First-principles data

With transition-state theory with Eckart tunneling on ωB97M-V//ωB97X-D3(BJ), we obtain for the gas-phase reaction HfI4 + SiH3OH → Hf(OSiH3)I3 + HI (second reactant: a molecular model of a lone silanol, in its smallest model; surface modeled: silica) (remark: not checked against measurements) a common logarithm of the high-pressure limiting rate coefficient in cm³ molecule⁻¹ s⁻¹ at 100 °C of -14.2, a common logarithm of the high-pressure limiting rate coefficient in cm³ molecule⁻¹ s⁻¹ at 200 °C of -14.2, a common logarithm of the high-pressure limiting rate coefficient in cm³ molecule⁻¹ s⁻¹ at 300 °C of -14.2 and a common logarithm of the high-pressure limiting rate coefficient in cm³ molecule⁻¹ s⁻¹ at 400 °C of -14.1.